DFT results

When HfIn2Sc4MgO12 (C2) is calculated with HSE (remark: doubtful: it includes the strain energy of another functional's geometry), the ΔE_mix vs. C2 MgSc6HfO12 and C2 MgIn6HfO12 is -9.579 meV/atom.